c-indium oxide, Os_In, charge +1, spin 1, on the In site with 6 O at a mean 2.18 Å, about Ci symmetry, nucleus: In with 6 O at 2.11 to 2.22 Å, 3.83 Å from the atom with the most spin, mean of 2 alike by HSE06 -> quadrupolar coupling constant C_Q of ¹¹⁵In -140 MHz, asymmetry parameter η 0.30, atomic spin population (Voronoi partitioning) 0.003 electrons, local s-channel spin population (PAW-sphere projection) 0.002 electrons, net p-electron spin within the atom's projector augmented-wave sphere 0.002 electrons, d-orbital spin population in the atom's PAW sphere 0.001 electrons